Within rVV10, a substitutional I impurity at the Se site (I_Se) in Pt₂S₂SeTe (Pm, #6) (1-in-4 replacement) is found to have an average DOS within approximately ±0.4 eV of the Fermi level of 0.310 states/eV per atom.
Al₄N₃P (P3m1, #156) was studied in PET-MAD-S 1.6 (machine-learned potential), where its atomic volume equals 12.4 Å³/atom.
The (1 0 0) facet of alpha-tungstic oxide (P4/ncc, #130) (d_slab = 13.1 Å) was studied in DFT-r2SCAN, where its theoretical band gap equals 1.43 eV. Measurements on bulk WO3 (phase not stated) find a band gap of 2.8 eV (indirect, approximate).
Within DFT-PBEsol, the (1 0 0) facet of CuAl₆ (C2/m, #12) (d_slab = 5.6 Å) is found to have a work function φ of 4.31 eV.